Calculated properties

compound  symmetry  case  method  elastic strain energy [meV per atom]  mean in-plane stress σ_∥ (positive = tensile) [GPa]
Sn2Cu3Ag3  Amm2  (001) plane strained biaxially by -1.6%  PET-OMat-S (machine-learned potential)  2.244  -1.311